First-principles data

- TeH + SH dissociation channel of the isolated TeH(SH) molecule: PBE0-D3(BJ)//ωB97X-D3(BJ) (remark: not checked against measurements) BDE at 0 K 2.17 eV
- the gas-phase dissociation CHFBr → CHBr + F: CCSD(T)//ωB97X-D3(BJ) (remark: not checked against measurements; a ground state's spin is unsure; spin-contaminated) BDE at 0 K 4.77 eV
- gas-phase dissociation RhCp(CO)(NCMe) → RhCp(CO) + MeCN, NCMe: acetonitrile: PBE0-D3(BJ)//ωB97X-D3(BJ) (remark: not checked against measurements; a ground state's spin is unsure) BDE at 0 K 1.41 eV
- gas-phase dissociation EtNH2 → C2H5 + NH2, parent molecule: ethylamine: B2GP-PLYP-D3(BJ)//ωB97X-D3(BJ) (remark: not checked against measurements) BDE at 0 K 3.48 eV
- SF4 + Cl channel of gas-phase SF4Cl dissociation: ωB97M-V//ωB97X-D3(BJ) (remark: not checked against measurements) BDE at 0 K 0.17 eV
- the gas-phase dissociation VCl3(OEt) → VCl3 + OEt: r2SCAN-D4//ωB97X-D3(BJ) (remark: not checked against measurements; a structure keeps a stray imaginary mode) BDE at 0 K 3.51 eV
- gas-phase dissociation Al(MeCp)Me2 → Al(MeCp)Me + CH3: B2GP-PLYP-D3(BJ)//ωB97X-D3(BJ) (remark: not checked against measurements) BDE at 0 K 3.24 eV
- gas-phase dissociation Sn(OtBu) → Sn + OtBu: PBE0-D3(BJ)//ωB97X-D3(BJ) (remark: not checked against measurements; an atom's spin-orbit lowering may be too small) BDE at 0 K 3.13 eV